Simulation summary

RPBE//r²SCAN+rVV10 run on otherwise clean Ge(001)-2×1, reaction F* + H* → HF(g) (recombinative desorption) at the two atoms of one dimer (Ge-F and Ge-H), 2.56 nm² cell (remark: r2SCAN+rVV10 missed its lab check on barriers) finished: reaction barrier = 1.53 eV, activation energy of the reverse reaction starting from the adsorbed products = 0.52 eV
RPBE//r²SCAN+rVV10 run on α-cristobalite SiO₂(101) surface with 4.9 single silanols/nm², etch step (*CH2)Si(CH3)3 + HF(g) → *CH3 + SiF(CH3)3(g) (HF breaking the last Si-C back bond), supercell cross-section 1.63 nm² (remark: r2SCAN+rVV10 missed its lab check on barriers) finished: E(TS) − E(adsorbed reactants) = 1.62 eV, E(TS) − E(separated reactants) = 1.18 eV, reverse barrier height measured from the adsorbed product state = 2.81 eV
RPBE//r²SCAN+rVV10 run on (0001) face of beta-Si₃N₄ carrying 6.0 NH₂ and 6.0 NH groups per square nanometer, etch step (*N)SiF3 + H2S(g) → *NH + SiF3(SH)(g) (H2S breaking the last Si-N back bond; once the site has reacted with 2 HF; the site also has a dative bond), supercell cross-section 1.50 nm² (remark: r2SCAN+rVV10 missed its lab check on barriers; other bonds change too; the reference surface relaxed to a lower form) finished: E(TS) − E(adsorbed reactants) = 1.46 eV, E(TS) − E(separated reactants) = 1.49 eV, reverse barrier height measured from the adsorbed product state = 1.60 eV, effective activation energy E_a,eff (largest rise from any state to any subsequent state, desorption included) = 1.49 eV